First-principles data

formula  symmetry  theory  result
HgLaSi  I4₁md  DFT-HSE06  C33 170.8 GPa; C44 51.42 GPa; νH 0.233; longitudinal wave velocity of the polycrystalline aggregate 4.259 km/s; vt (polycrystal) 2.513 km/s; Debye temperature derived from elastic moduli 284.5 K
AlNi₄Rh₂Ge₅  I4/mmm  DFT-PBEsol  C33 215.7 GPa; C44 39.31 GPa; νH 0.429; longitudinal wave velocity of the polycrystalline aggregate 4.826 km/s; vt (polycrystal) 1.703 km/s; Debye temperature derived from elastic moduli 246.3 K
V₃TiC₂N₂  I4/mmm  DFT-PBEsol  C33 650.7 GPa; C44 180.3 GPa; νH 0.232; longitudinal wave velocity of the polycrystalline aggregate 10.09 km/s; vt (polycrystal) 5.965 km/s; Debye temperature derived from elastic moduli 952.8 K
AlRh₂Si₂  P3̄m1  DFT-HSE06  C33 381.9 GPa; C44 49.97 GPa; νH 0.333; longitudinal wave velocity of the polycrystalline aggregate 6.435 km/s; vt (polycrystal) 3.221 km/s; Debye temperature derived from elastic moduli 444.2 K
Ta2CSb  P63/mmc  DFT-PBEsol  C33 316.1 GPa; C44 118.4 GPa; νH 0.305; longitudinal wave velocity of the polycrystalline aggregate 4.834 km/s; vt (polycrystal) 2.562 km/s; Debye temperature derived from elastic moduli 342.4 K
GaAg₂YS₄  I4̄  DFT-PBEsol  C33 87.28 GPa; C44 11.48 GPa; νH 0.421; longitudinal wave velocity of the polycrystalline aggregate 4.189 km/s; vt (polycrystal) 1.546 km/s; Debye temperature derived from elastic moduli 183.2 K
CaPt3P  P4mm  DFT-PBEsol  C33 288.5 GPa; C44 61.83 GPa; isotropically averaged Drude plasma energy 4.883 eV; free-carrier plasma energy in the ab plane 4.178 eV; c-axis Drude plasma frequency 6.050 eV; orientationally averaged ρλ figure of merit 12.61 10⁻¹⁶ Ω m²
AlCu₂Ca  P6₃/mmc  DFT-PBEsol  C33 75.86 GPa; C44 18.32 GPa; νH 0.269; longitudinal wave velocity of the polycrystalline aggregate 4.892 km/s; vt (polycrystal) 2.750 km/s; Debye temperature derived from elastic moduli 342.9 K
AlIn₄AgSe₈  P4̄2m  DFT-PBEsol  C33 36.90 GPa; C44 18.37 GPa; νH 0.282; longitudinal wave velocity of the polycrystalline aggregate 3.064 km/s; vt (polycrystal) 1.687 km/s; Debye temperature derived from elastic moduli 185.9 K
NbTaHfC₃  P3̄m1  DFT-HSE06  C33 584.8 GPa; C44 258.1 GPa; νH 0.195; longitudinal wave velocity of the polycrystalline aggregate 7.278 km/s; vt (polycrystal) 4.479 km/s; Debye temperature derived from elastic moduli 652.7 K
Cu₂LaBaGe₂  P4mm  DFT-PBEsol  C33 49.09 GPa; C44 18.55 GPa; isotropically averaged Drude plasma energy 2.785 eV; free-carrier plasma energy in the ab plane 3.322 eV; c-axis Drude plasma frequency 1.097 eV; orientationally averaged ρλ figure of merit 27.68 10⁻¹⁶ Ω m²
Sc₂GeO  P6₃/mmc  DFT-PBEsol  C33 238.7 GPa; C44 96.87 GPa; νH 0.249; longitudinal wave velocity of the polycrystalline aggregate 6.754 km/s; vt (polycrystal) 3.905 km/s; Debye temperature derived from elastic moduli 527.8 K
InAu₃Sc₄  R3̄m  DFT-HSE06  C33 181.8 GPa; C44 35.99 GPa; νH 0.320; longitudinal wave velocity of the polycrystalline aggregate 4.146 km/s; vt (polycrystal) 2.133 km/s; Debye temperature derived from elastic moduli 261.1 K
BaMgRh2N2  P4/mmm  DFT-r2SCAN  C33 573.1 GPa; C44 10.61 GPa; νH 0.335
Au₂MoNb₂  I4/mmm  DFT-PBEsol  C33 301.3 GPa; C44 71.50 GPa; isotropically averaged Drude plasma energy 3.732 eV; free-carrier plasma energy in the ab plane 3.441 eV; c-axis Drude plasma frequency 4.254 eV; orientationally averaged ρλ figure of merit 15.65 10⁻¹⁶ Ω m²
AgMgAs  P4/nmm  DFT-PBEsol  C33 119.2 GPa; C44 28.37 GPa; νH 0.341; longitudinal wave velocity of the polycrystalline aggregate 4.294 km/s; vt (polycrystal) 2.108 km/s; Debye temperature derived from elastic moduli 265.9 K